With r2SCAN meta-GGA, we obtain for the orthorhombic Sn$_{3}$GaPd$_{2}$(011) surface in #54 a vacuum work function of 4.47 eV. Calculations on the tetragonal Nb$_{5}$Ge$_{3}$(411) surface with r2SCAN meta-GGA yield a vacuum work function of 4.04 eV. With r2SCAN meta-GGA, we obtain for the (001) surface of Mn13Ge2 in P-1 a vacuum work function of 3.92 eV. Calculations on the tetragonal Pt$_{9}$Co$_{4}$Fe$_{2}$Sc(112) surface in #123 with r2SCAN meta-GGA yield a vacuum work function of 4.66 eV. Calculations on the (210) surface of CaAu in Pnma with r2SCAN meta-GGA yield a vacuum work function of 3.05 eV. Calculations on the orthorhombic RhNi$_{2}$Ge$_{3}$(010) surface in #65 (nonmagnetic calculation) with r2SCAN meta-GGA yield a vacuum work function of 4.56 eV. With r2SCAN meta-GGA, we obtain for the trigonal Al$_{2}$Ti$_{2}$N(01$\bar{1}$2) surface in #164 a vacuum work function of 3.89 eV. With r2SCAN meta-GGA, we obtain for the tetragonal Al$_{10}$Ni$_{5}$Fe$_{4}$(311) surface in #83 a vacuum work function of 4.66 eV. Calculations on the tetragonal Pd$_{4}$Lu$_{3}$(001) surface in #139 with r2SCAN+rVV10 yield a vacuum work function of 4.57 eV. Calculations on the monoclinic Os$_{5}$TaTi$_{3}$Ge(001) surface in #11 with r2SCAN meta-GGA yield a vacuum work function of 4.07 eV. Calculations on the tetragonal Hf$_{3}$Sb$_{2}$(001) surface in #139 with r2SCAN meta-GGA yield a vacuum work function of 4.82 eV. Calculations on the trigonal GaIn$_{2}$Ni$_{2}$(01$\bar{1}$1) surface in #164 (nonmagnetic calculation) with DFT (PBEsol) yield a vacuum work function of 4.29 eV. Calculations on the tetragonal MoZr$_{4}$Ge$_{3}$(210) surface in #140 with r2SCAN meta-GGA yield a vacuum work function of 3.83 eV. With r2SCAN+rVV10, we obtain for the (10-13) surface of Rb2Au in P-3m1 a vacuum work function of 1.93 eV. With r2SCAN meta-GGA, we obtain for the orthorhombic Ni$_{7}$FeN(001) surface in #51 a vacuum work function of 4.90 eV. With r2SCAN+rVV10, we obtain for the tetragonal ThInCa$_{2}$Te$_{4}$(100) surface in #139 a vacuum work function of 2.88 eV. Calculations on the monoclinic RhCoTlO$_{4}$(001) surface in #11 with r2SCAN meta-GGA yield a vacuum work function of 4.26 eV. With r2SCAN meta-GGA, we obtain for the rhombohedral Al$_{4}$Co$_{3}$(01$\bar{1}$2) surface in #166 a vacuum work function of 4.53 eV. Calculations on the (111) surface of orthorhombic TaB (tantalum monoboride) in #62 with r2SCAN meta-GGA yield a vacuum work function of 4.82 eV. Measurements on TaB (Cmcm) find a work function of 2.9 eV. Calculations on the tetragonal PtSr$_{4}$BO$_{3}$N(112) surface in #129 with r2SCAN+rVV10 yield a vacuum work function of 2.11 eV. Calculations on the (100) surface of B19 WIr in Pmma with r2SCAN meta-GGA yield a vacuum work function of 4.99 eV. Calculations on the orthorhombic Ta$_{2}$BC(101) surface in #63 with r2SCAN meta-GGA yield a vacuum work function of 3.98 eV. Calculations on the (112) surface of WFeSi in Pnma with r2SCAN meta-GGA yield a vacuum work function of 4.66 eV. With r2SCAN meta-GGA, we obtain for the tetragonal Ti$_{2}$ScN$_{3}$(111) surface in #129 a vacuum work function of 2.40 eV.